Simulation summary

BaSnF4, sheet by PBEsol -> electron affinity (EA) 1.47 eV